Computed values

Nb2Pd (Fmmm, #69) ((100) biaxial strain, ε = -0.5%) was studied in hybrid DFT (HSE06) (remark: doubtful: differences from other cells or methods may come from unequal k-meshes, smearings or other settings; without LO-TO splitting), where its highest Γ-point phonon frequency equals 237 cm⁻¹.
Ba2ScFeO6 (Fm-3m, #225) was studied in LC-ωPBE (remark: not the ground state), where its lowest Γ-point phonon frequency excluding acoustic modes (imaginary reported as negative) equals 105.6 cm⁻¹.
MgCd3TeS3 (Cm, #8) was studied in hybrid DFT (HSE06), where its computed band gap E_g equals 2.23 eV.
Ag3TiRh4 (P4/mmm, #123) was studied in DFT (r2SCAN), where its average volume per atom equals 15.2 Å3/atom.
Within DFT (r2SCAN), YZrAu2Ge2 (P3m1) (remark: doubtful: it relaxed to a cell whose proportions differ from the given one's by over 8%) is found to have a formation energy from the elements of -0.71 eV per atom.
Within hybrid DFT (HSE06), NbMo2C2 (R-3m, #166) is found to have a formation energy from the elements of -0.31 eV per atom.
Within DFT (PBEsol), NaFeO6Br (P312, #149) (at the lattice parameters of NaFeO6I) is found to have a maximum local spin moment of 1.790 μB.
Within PET-OMat-S+D3(BJ) (machine-learned potential), LiGaS2 (I-42d) is found to have a lowest Γ-point phonon frequency excluding acoustic modes (imaginary reported as negative) of 114.5 cm⁻¹.